DFT results

Compound & Symmetry & Case & Method & Remark & Result \\
\hline
InP & F-43m & in compression along [111], other stresses relaxed & r2SCAN meta-GGA & - & true compressive stress at 0.8% compression 0.89 GPa; true compressive stress at 2% compression 2.24 GPa; true compressive stress at 4% compression 4.49 GPa; true compressive stress at 6% compression 6.62 GPa; true compressive stress at 8% compression 8.72 GPa; true compressive stress at 10% compression 10.7 GPa \\
RuAl & Pm-3m & in compression along [100], other stresses relaxed & RPBE & - & true compressive stress at 12% compression 41.2 GPa; true compressive stress at 14% compression 51.3 GPa; true compressive stress at 16% compression 61.4 GPa \\
TiSi2 & Fddd & C54 structure, axes b < a < c, in compression along [001], other stresses relaxed & r2SCAN meta-GGA & - & true compressive stress at 0.8% compression 3.49 GPa; true compressive stress at 2% compression 9.03 GPa; true compressive stress at 4% compression 19.0 GPa; true compressive stress at 6% compression 29.6 GPa; true compressive stress at 8% compression 41.1 GPa; true compressive stress at 10% compression 53.5 GPa \\
Ga$_2$O$_3$ & C2/m & prototype: β-Ga2O3, cell: b < c < a, beta = 104°, compression ∥ [010], other σ$_{ij}$ = 0 & r2SCAN meta-GGA & - & true compressive stress at 0.8% compression 2.27 GPa; true compressive stress at 2% compression 5.93 GPa; true compressive stress at 4% compression 12.6 GPa; true compressive stress at 6% compression 19.9 GPa; true compressive stress at 8% compression 28.0 GPa; true compressive stress at 10% compression 37.0 GPa \\
AlN & P6$_3$mc & WZ, [2$\bar{1}$$\bar{1}$0] compression, other σ$_{ij}$ = 0 & RPBE & past the first instability in r2SCAN & true compressive stress at 28% compression 213.8 GPa; true compressive stress at 29% compression 207.9 GPa; true compressive stress at 30% compression 184.4 GPa \\